First-principles data

Calculations on Mn4 O12 Ra1 Sr3 (P-6m2) with r2SCAN+U yield a net spin moment of 0.00 μB per atom.